Computed values

RbNaMg2F6 [R3] by r2SCAN meta-GGA -> formation energy with respect to competing phases 35 meV per atom
tetragonal ScCuP2 [P4/nmm] by r2SCAN+rVV10, for the best-conducting or the mean polarisation -> first plasmon energy Ep (best-conducting or mean polarisation) 18.78 eV
cubic NaAlO2 (sodium aluminum dioxide) [Fd-3m] by r2SCAN meta-GGA -> calculated E_gap 2.03 eV
orthorhombic Li4CuCl5 [Cmmm] by r2SCAN+rVV10 -> formation enthalpy -1.79 eV/atom